Calculated properties

Calculations on KAgNpS3 (Cmcm, No. 63) with DFT-r2SCAN yield a Np spin moment magnitude (with SOC) of 2.84 μB and a net μ_spin (SOC) of 2.88 μB per formula unit.

With DFT-r2SCAN, we obtain for Na3YNp2S6 (C2/m, No. 12) a Np spin moment magnitude (with SOC) of 3.50 μB and a net μ_spin (SOC) of 7.74 μB per formula unit.

With r2SCAN+rVV10, we obtain for Fr2PuI6 (Fm-3m, No. 225) a Pu spin moment magnitude (with SOC) of 4.10 μB.

Calculations on RbGdCdTe3 (Cmcm, No. 63) with r2SCAN+rVV10 yield a Gd spin moment magnitude (with SOC) of 7.00 μB.

With DFT-r2SCAN, we obtain for TiNb2Ir (P4_2/mmc, No. 131) a Ti spin moment magnitude (with SOC) of 0.35 μB.

Calculations on Rb2FePu3O12 (C2/m, No. 12) with r2SCAN+U yield a Fe spin moment magnitude (with SOC) of 3.90 μB and a net μ_spin (SOC) of 9.81 μB per formula unit.

Calculations on CsPu2Cl5 (Immm, No. 71) with r2SCAN+rVV10 yield a Pu spin moment magnitude (with SOC) of 5.19 μB and a net μ_spin (SOC) of 11.74 μB per formula unit.

Calculations on MnPt6Al5 (C2/m, No. 12) with DFT-r2SCAN yield a Mn spin moment magnitude (with SOC) of 4.05 μB.